DFT results

Crystal  Symmetry  Method  Computed bandgap energy [eV]
AlBN$_2$  Pmn2$_1$  M06-2X  8.53
Li$_2$BF$_5$  I4$_1$/amd  r2SCAN+D3(BJ)  8.64